Calculated properties

| formula | space group | case | theory | computed band gap E_g [eV] |
|---|---|---|---|---|
| ordered Mg0.5Zn0.5GaAlO4 | Imm2, No. 44 | -1.5% biaxial (001) strain at constant perpendicular cell length | mTASK | 5.79 |